pristine anatase TiO2(101), surface O atom (bonded to 3 Ti, and to Si of the adsorbate; 0.3 Å below the adsorbate-free surface's top heavy atom) beside intact adsorbed SiF4, θ = 0.86 nm⁻²; r2SCAN ΔSCF on r2SCAN+rVV10 geometries (remark: its lab check passed, but had no case like this; at best metastable, as a reacted form is lower); binding energy E_b of the oxygen 1s level with respect to the vacuum level of the surface without adsorbates (calibrated to one measured line): 537.12 eV; O 1s CLS relative to the substrate component: 1.53 eV; initial-state O 1s chemical shift referenced to the substrate signal: 0.61 eV; final-state contribution to the O 1s core-level shift relative to the substrate peak: 0.92 eV
wet-etch step in which aqueous NH2O⁻ cleaves the Ge-H bond of the Ge cluster model GeH(GeH3)2-H, 3 additional explicit H₂O, etchant at 1 mol L⁻¹, associative reaction path; LC-ωPBE-D3(BJ)/SMD//B3LYP-D4 (remark: this method missed its lab check; the change with temperature is unreliable; ωB97M-V's barriers for Ge and SiGe are far above those from measured etch rates); log10 of the per-bond transition state theory rate in s⁻¹ at 80 °C in 1 M etchant: -7.1
LaCu2Si2 (I4/mmm); r2SCAN + Boltzmann transport (remark: this method missed its lab check); phonon-limited electrical resistivity along a at 295 K: 13.1 micro-ohm cm; phonon-limited electrical resistivity along c at 295 K: 12.3 micro-ohm cm; orientationally averaged phonon-limited resistivity at 295 K: 12.8 micro-ohm cm
diffusion of the interstitial C along the coincidence interface of C54 TiSi2(001) with N-terminated wurtzite AlN(000-1), lattice-matched with 4:9 surface cells at a relative rotation of 0.1°, AlN lattice strained 2.5% and 1.9%, lattice parameters ordered a < b < c; DFT-PBEsol (remark: the same calculation in r2SCAN missed its lab check; an idealized interface); E_m along [110]: 1.90 eV; E_m in the plane, perpendicular to [110]: 2.17 eV; lowest-direction migration energy relative to bulk: 0.95 eV; migration barrier in the easiest direction minus the bulk's, plus the segregation energy: -1.21 eV
IrSi (Pnma), Pt migration by the vacancy mechanism, on Si's site, paired with a vacancy of Si, axes b < a < c; PBEsol on r2SCAN geometries (remark: not checked against measurements); binding energy of the solute–vacancy pair (positive values mean binding): 0.36 eV
NO on a C54 TiSi2(131) surface terminated by both Si and Ti atoms (indexed with a < b < c); r2SCAN+rVV10//rev-vdW-DF2 (remark: the same calculation in rev-vdW-DF2 missed its lab check); adsorption energy (negative values indicate binding): -3.80 eV; formation energy relative to NH3(g), H2O(g) and H2(g): 0.66 eV
Mo3Al (Pm-3n), copper impurity atoms dissolved, chemical potentials bounded by the elemental phases or spontaneous vacancy formation, competing compounds not considered; RPBE on r2SCAN geometries (remark: the same calculation in r2SCAN missed its lab check; this route is in doubt); Q (V_Mo mechanism, equilibrium, Mo-rich, from the most stable site): 6.53 eV; activation energy for Mo-vacancy-mediated diffusion at equilibrium under Al-rich conditions, referenced to the most stable site: 5.00 eV
normal Ge-O bond close to the Ge(001)/HfO2 interface, 0.0 Å into the Ge from interface 1, the upper (001) face of Ge against HfO2, total charge 0, reaction: Ge-O + H2 → Ge-H + H-O; r2SCAN+rVV10 (remark: one path at one site in one model; the bonds that change differ from those named; an end point may not be fully relaxed; not checked against measurements); forward barrier height: 1.75 eV; E_a,rev: 1.62 eV; reaction energy ΔE_r (E_FS − E_IS): 0.14 eV
one adsorbed Zr atom at a B-type step (triangular, {111}-like step face) on Zr(0001); transition-state theory on PBEsol (remark: the same calculation in r2SCAN+rVV10 missed its lab check on barriers; only a scale, as the barrier is under 3 kT); hop frequency per pathway on the terrace at 25 °C: 7.3e+11 s⁻¹; hop frequency per pathway on the terrace at 100 °C: 8.2e+11 s⁻¹; hop frequency per pathway on the terrace at 250 °C: 9.2e+11 s⁻¹; hop frequency per pathway on the terrace at 400 °C: 9.9e+11 s⁻¹
clean (110) surface of RuAl, C atom (bonded to O and Co, and to 2 Ru and Al of the surface; one of 2 alike) of intact adsorbed dicobalt hexacarbonyl tert-butylacetylene, θ = 1.00 nm⁻²; r2SCAN+rVV10 (remark: partly dissociated, with a bond stretched by over 18%; at best metastable, as a reacted form is lower); d(C–O): 1.23 Å; d(C–Co): 1.91 Å; minimum C–Ru bond distance to the substrate: 2.01 Å; largest C(adsorbate)–Ru(surface) bond distance: 2.28 Å; d(C–Al_surf): 2.37 Å; perpendicular height above the outermost heavy atom of the adsorbate-free substrate: 1.6 Å
the gas-phase ion-pair formation e⁻ + Nb(NMe2) → Nb⁻ + NMe2⁺ (rearranged) + e⁻; CCSD(T)//ωB97X-D3(BJ) (remark: not checked against measurements; an atom's spin-orbit lowering may be too small); thermochemical threshold at 0 K: 8.45 eV
an N dangling bond (backed by two Al and one Ga) with added H near the interface of Si3N4 on the polar faces of Al0.25Ga0.75N, 1.0 Å into the Al0.25Ga0.75N from interface 2, the N face, (000-1), of Al0.25Ga0.75N against Si3N4; DFT-HSE06 (remark: one site in one model; a lower structure may be missing; not checked against measurements); passivation reaction energy E_r (products minus reactants) using H2 molecules as the reference, with the Fermi level halfway between the Al0.25Ga0.75N band edges: -2.15 eV